{"compound": "TiMo3S4Se4", "space_group": "Pmm2", "system": "biaxially strained by +3% in the (010) plane", "method": "r²SCAN", "remark": "doubtful: the average over energy may be far from the value at the Fermi level itself, and can even change the other way", "DOS within ~0.4 eV of E_F [states/eV per atom]": 0.304}
{"compound": "tetragonal Nb4N3", "method": "MS2", "DOS within ~0.2 eV of E_F [states/eV per atom]": 0.397}
{"compound": "LaYO3", "space_group": "P3m1", "system": "+3% biaxial strain in the (10-10) plane", "method": "GGA-PBE", "conduction-band effective mass [m_e]": 1.02}
{"compound": "Sn2Si4CGe5", "space_group": "Cm", "method": "PET-MAD-S 1.6 (machine-learned potential)", "minimum optical phonon frequency ω_min at the Γ point (imaginary modes negative) [cm⁻¹]": 54.38}